Simulation summary

TASK predicts that SnHgS (space group P3m1) has an electron band mass of 0.26 m_0.
sX-LDA gives Al₃GaInSb₅ (space group R3m) (ordering with R3m symmetry, 14% of pairs unlike) a calculated Eg of 0.47 eV.